Computed values

harmonic transition-state theory on rev-vdW-DF2 predicts that the reaction Ir(EtCp)(cod)* → Ir(cyclo[C(CH2CH2)CHCHCHCH])(cod)* + H* on Ir(100) (cod: 1,5-cyclooctadiene) (remark: this method missed its lab check on barriers) has a log10(k1/s⁻¹), forward step, T = 200 °C of 8.7, a log10(k1/s⁻¹), forward step, T = 300 °C of 9.4, a log10(k1/s⁻¹), forward step, T = 400 °C of 9.9 and a log10 of the reactive sticking probability at 300 °C of 0.0.
harmonic transition-state theory on optB88-vdW//rev-vdW-DF2 gives the reaction CH3C(O)2CHC(CH3)O* → acac* + O* on Rh(100) (acac: acetylacetonate) (remark: the same calculation in rev-vdW-DF2 missed its lab check on barriers) a log10(k1/s⁻¹), forward step, T = 200 °C of 10.6, a log10(k1/s⁻¹), forward step, T = 300 °C of 11.1, a log10(k1/s⁻¹), forward step, T = 400 °C of 11.3 and a log10 of the reverse rate constant in s⁻¹ at 300 °C, per site at unit coverages of 4.8.